LaSc3O6 [R3] by GGA-PBEsol (remark: doubtful) → effective mass of electrons 3.68 m_e